crystal, system, method, remark, result
pristine (001) facet of C54-type TiSi2, "N atom (in C2H6N; bonded to 2 C, and to Ti of the surface; one of 2 alike) of reacted Sn(NMe2)4 (split into C2H6NSn (on Si and Ti), 2 × C2H6N (on Ti) and C2H6N (on Si)), coverage = 0.64/nm2", RPBE ΔSCF on r2SCAN+rVV10 geometries, "not checked against measurements; the thin slab distorts; the surface is metastable, as it has a lower form; other products may be lower", "core-level N 1s binding-energy shift (relative to N bonded to 2 C and Sn in gaseous Sn(NMe2)4, after adding the adsorbate-free surface's work function) -1.78 eV"
ligand substitution [Hf(OH)2(H2O)6]²⁺ + C3H4O4 ⇄ [Hf(C3H2O4)(H2O)6]²⁺ + 2 H2O in aqueous medium, "ligand, in any protonation state: malonate", ωB97M-V/SMD//B3LYP-D4 with no outer waters, "not checked against measurements, and ωB97M-V/SMD's mean absolute error on binding constants is 8.1 log units", log10 of the equilibrium constant at 25 °C 6.7; standard Gibbs energy of reaction at 25 °C -38.2 kJ/mol
Al(CH3)ClI* → Al(CH3)Cl* + I* on the Al-terminated Al3Ti(110) surface, -, harmonic transition-state theory on r2SCAN+rVV10//rev-vdW-DF2, the same calculation in rev-vdW-DF2 missed its lab check on barriers, "log10 of the forward rate constant in s⁻¹ (200 °C) 12.0; log10 of the forward rate constant in s⁻¹ (300 °C) 12.0; log10 of the forward rate constant in s⁻¹ (400 °C) 12.0; log10 of the backward rate constant in s⁻¹ (300 °C, per site at unit coverages) 12.0; log10 of the reaction probability per collision from the gas (300 °C) 0.0"
first-layer C_Si antisite with one dangling bond and three C nearest neighbors close to the SiO2 interface on the polar surfaces of 4H-SiC (model 4), "0.9 Å into the 4H-SiC from interface 1, the Si face, (0001), of 4H-SiC against SiO2, total charge 0, reaction: C-H + HF → C-F + H2", HISS + transition-state theory with a kT/h prefactor, "one path at one site in one model; an end point may not be fully relaxed; more than one step, with one saddle converged; a lower spin state wasn't relaxed; not checked against measurements", log10 of the zero-point-corrected forward rate per second (at 125 °C) -36.7; log10 of the zero-point-corrected forward rate per second (at 400 °C) -16.2; log10 of the zero-point-corrected reverse rate per second (at 125 °C) -25.9; log10 of the zero-point-corrected reverse rate per second (at 400 °C) -9.8
amorphous indium gallium zinc oxide with an atomic ratio of In:Ga:Zn = 1:3:2, "O atom (bonded to 1 In and 3 Zn; 4.00 Å from the defect) at interstitial H (charge -1; as a hydroxyl; nearest metals Zn at 2.6 Å, In at 2.6 Å, In at 2.7 Å, Ga at 3.0 Å and Ga at 3.1 Å)", r2SCAN, "not checked against measurements; a learned potential made the glass; metals trap two of the electrons, and in HSE06 such forms are almost never as stable as charge +1; without the cell's charged background, about 0.2 eV higher per unit of positive charge; with the core hole its sign may differ", initial-state O 1s binding-energy shift (relative to its element's mean in the defect-free film) 0.03 eV; initial-state O 1s binding-energy shift (relative to the same atom without the defect) -0.15 eV
"NH2/H-terminated AlN(10-10) (one NH2 on each surface Al, one H on each surface N)", "band of the N-H stretch of hydrogen-bonded NH bonded to Al and Hf (one mode per cell) at the reacting site after the step N-H* + HfCl4 → N-HfCl3* + HCl, cell area 0.9 nm²", rev-vdW-DF2, the product may have lower forms, harmonic wavenumber 3059 cm-1
"H-covered 4H-SiC(000-1) with bilayer steps, apart from the reacting sites", "reaction NH3(g) → NH2* + H* (dissociative adsorption; NH2 goes to the Si atom and H to the C atom) at an atom of a step's edge and a top atom bonded to it (bare Si and bare C), 2.62 nm² surface cell", HSE06-D3(BJ)//r2SCAN+rVV10, not checked against measurements, adsorption energy before reaction (negative if bound) -1.50 eV; reaction energy (from the separated reactants to the product) -3.35 eV
a-SiO2 with an OH site density of 4.1 sites/nm², "tricarbonyl(cycloheptatriene)molybdenum adsorbed on a full inhibitor layer of butylphosphonic acid (bound by BuPO3H2 + OH* → PC4H10O3* + H2O; 3.4 per nm²), less one molecule per cell,, 10 Pa gas pressure, 1.45 nm² cell", transition-state theory on optB88-vdW//r2SCAN+rVV10, not checked against measurements; one patch of a glass that a learned potential made; the slab has a lower form; with estimated vibrations, "log10 of the equilibrium fractional coverage by the intact molecule, ignoring reactions (250 °C) -5.0"
"Si(100)-(2×1), with one OH and one H on each dimer, and every OH on the same side of the row", "band of the Si-H stretch of SiH bonded to three Si (4 modes per cell), 1.2 nm² cell", r2SCAN+rVV10, "not checked against measurements; this method's intensities are noisy on Si and Ge, and weak ones by twofold or more", "infrared intensity (per cell, field normal to the surface) 80 km/mol"
unimolecular gas-phase decomposition of Co(SiCl3) to Co + SiCl3, -, ωB97M-V//ωB97X-D3(BJ), not checked against measurements, bond dissociation energy at 0 K 2.85 eV
amorphous indium gallium zinc oxide with an atomic ratio of In:Ga:Zn = 1:1:2, "O atom (of a hydroxyl; neighbours Zn at 1.89 Å (which has 4 O), Zn at 1.94 Å (4 O), In at 2.29 Å (6 O); H at 1.002 Å; 1.0 Å from the defect) at interstitial H (charge -1; as a hydroxyl; nearest metals Zn at 2.6 Å, Zn at 2.6 Å, Ga at 2.6 Å, Ga at 2.6 Å and In at 2.9 Å)", HSE06 on r2SCAN geometries, "such values missed their lab check; a learned potential made the glass; metals trap two of the electrons, and in HSE06 such forms are almost never as stable as charge +1; includes a lasting rearrangement of the glass", quadrupole coupling C_Q of ¹⁷O -4.54 MHz; field-gradient asymmetry η 0.38
CF2 on the pristine bixbyite Y2O3 (111) surface, "molecular adsorption, coverage 0.52 nm⁻²", r2SCAN+rVV10, "at best metastable, as a reacted form is lower in r2SCAN+rVV10", shortest bond from adsorbate F to surface Y 2.38 Å; shortest bond from adsorbate C to surface Y 2.38 Å; shortest bond from adsorbate C to surface O 1.35 Å; largest change in C-F bond length on adsorption 0.184 Å